formula	system	functional	remark	reacting H-C distance at the transition state [Å]	reacting Ru-O distance at the transition state [Å]	reacting O-H distance at the transition state [Å]	reacting Ru-C distance at the transition state (shortest of 5) [Å]	reacting Ru-C distance at the transition state (longest of 5) [Å]
a-SiO2 slab with 4.1 surface OH per nm²	reaction O-H* + Ru(EtCp)2 → O-Ru(EtCp)* + EtCpH (Ru(EtCp)2 = bis(ethylcyclopentadienyl)ruthenium) at a full inhibitor layer of butyl(dimethylamino)dimethylsilane (bound by SiMe2(nBu)(NMe2) + H* → SiC6H15* + C2H7N; 2.1 per nm²), less one molecule per cell,, 1.45 nm² cell	r2SCAN+rVV10	an unconfirmed saddle; one patch of a glass that a learned potential made; the slab has a lower form	1.14	2.83	1.81	2.18	2.42